Computed values

Compound; Symmetry; Case; Method; Tensile surface stress τ averaged over in-plane directions [N/m]
CoZr2H5(2 1 1); P4/ncc; H-terminated, with H and H beneath; r2SCAN; 2.2
Pd2TbSi2(1 0 3); I4/mmm; Pd-terminated, with Si beneath; r2SCAN; 1.1
Nb2Zr2C3(0 0 1); C2/m; Nb-terminated, with C beneath; r2SCAN; 1.6
GaZn2Pt(0001); P6_3/mmc; Zn-terminated, with PtGa beneath; r2SCAN; 1.1
C40 Al2W(0001); -; Al2W-terminated, with Al2W beneath; r2SCAN; 3.2
Ca3HfZr2N6; C2/m; (11-2) surface, ending in 3 N over Ca3HfZr2; r2SCAN; 2.3
α-Sn4Ir(10-10); -; terminated by half a plane of Sn, with Sn beneath; r2SCAN; 0.5
ordered Mg0.5Hg0.5O(0 0 1); C2/c; O-terminated, with MgHg beneath; r2SCAN; 0.4
CdNi4Yb(1 1 0); F-43m; terminated by half a plane of Ni, with YbNi2Cd beneath; r2SCAN; 1.0
LaPdAuGe2; P4/nmm; (001) surface, ending in half a plane of Au over Ge; r2SCAN; 0.0
CrAsS4; C2/m; (31-3) surface, ending in S (out of CrAsS4) over CrAsS3 (out of CrAsS4) and CrAsS4; r2SCAN+rVV10; -0.3
La2Pd4GaSi3; P-4m2; (112) surface, ending in PdSi over La2Pd2GaSi; r2SCAN; 0.9
FeAlSi2; Cmcm; (100) surface, ending in FeAlSi2 over FeAlSi2; r2SCAN; 0.8
AgCaO2(1 1 0); Cmme; terminated by half a plane of CaAg, with 2 O beneath; r2SCAN; -0.2
Ga2Rh2Sr(0 1 0); Fddd; Ga-terminated, with SrRh2 beneath; r2SCAN; 1.8
B1 NaBr(1 1 0); -; terminated by half a plane of NaBr, with NaBr beneath; r2SCAN+rVV10; 0.2
Magnéli phase V8O15(0 1 1); -; O-terminated, with O and 2 O beneath; r2SCAN; 1.1
Cu2LaSrSi2(01-12); P-3m1; Cu-terminated, with Si beneath; r2SCAN; 0.4
monoclinic Ti3Bi4O12(0 1 0); -; O-terminated, with 3 O beneath; r2SCAN; -0.7
Sn3La5(1 0 0); I4/mcm; La-terminated, with Sn beneath; r2SCAN; 0.6
Sc4BBi2; I4/mmm; (101) surface, ending in half a plane of Sc over Bi; r2SCAN; 0.4
Ag(1 0 0); -; Ag-terminated, with Ag beneath; r2SCAN; 1.2
TaW8Mo3; C2/m; (20-1) surface, ending in half a plane of Ta over Mo; r2SCAN; 2.8
Hf6FeGa2; P-62m; (0001) surface, ending in half a plane of Hf3Fe over Hf3Ga2; r2SCAN; 1.5
Ti2CrS6(1 0 -1); C2/m; S-terminated, with S, Ti and S beneath; r2SCAN+rVV10; -0.3
Pd3CaO4(1 1 0); Pm-3n; terminated by half a plane of CaO2, with Pd beneath; r2SCAN; 2.0
CuBaSi2P3(0 0 1); P2_1/m; Ba-terminated, with 2 P beneath; r2SCAN; -0.3
Y2Cs3Br9(11-20); R-3c; terminated by 2 Br, with 2 Cs beneath; r2SCAN+rVV10; -0.1
YNi4As2; P42/mnm; (211) surface, ending in Ni over NiAs; r2SCAN; 1.5
HfBa2O4(0 0 1); I4/mmm; O-terminated, with Ba beneath; r2SCAN; 1.6
NiMo3B3(0 0 1); Cmcm; terminated by half a plane of Ni, with MoB beneath; r2SCAN; 3.8
C6H12Cl2GeSe2(1 1 0); Cmc2_1; Cl-terminated, with Cl, Ge, H, CH2, 2 H, H, C, CSe and H beneath; r2SCAN+rVV10; 0.0